Simulation summary

NiPt2Ge(111) slab in Fmmm, Pt-terminated, with PtGe beneath by r²SCAN → work function 5.20 eV
Y5PTe5 in C2/m, (20-1) surface, ending in Y over 3 Te by r2SCAN+rVV10 → work function 3.69 eV
FePS(010) slab in P21/c, PS-terminated, with 2 Fe beneath by r²SCAN → work function 4.80 eV
Sc4AsS2(001) slab in Cmcm, Sc-terminated, with S, Sc and S beneath by r²SCAN → work function 3.07 eV
Cr3CAs(100) slab in Cmcm, Cr3CAs-terminated, with Cr3CAs beneath by r²SCAN → work function 4.32 eV
SrHg3 in P63/mmc, (0001) surface, ending in SrHg3 over SrHg3 by r²SCAN → work function 3.52 eV
TlCu6S4 in I4/mmm, (103) surface, ending in half a plane of Tl over Cu by r²SCAN → work function 4.73 eV
AlPtTb(100) slab in Pnma, Tb-terminated, with Al beneath by r²SCAN → work function 2.78 eV